Simulation summary

| Compound | System | Theory | Remark | Minimum adsorbate–surface Al–Ta distance [Å] | Minimum adsorbate–surface H–Ta distance [Å] | Longest Al–H bond in the adsorbed species [Å] |
|---|---|---|---|---|---|---|
| AlH<sub>2</sub>/Al-terminated Al<sub>3</sub>Ta(110) with an Ta precoverage of 17.9 nm⁻² | periodic surface cell of 1.4 square nanometres | rev-vdW-DF2 | an adsorbed state may be short-lived | 2.78 | 1.95 | 1.78 |